Computed values

- monoclinic Ac2CoMnO6 [C2/m], transition: Curie: r²SCAN+U fit to orders, Monte Carlo TC from Jij fitted to energies of spin configurations 310 K
- trigonal BaLaFe8 [P-3m1]: DFT (r2SCAN) E_f 0.07 eV per atom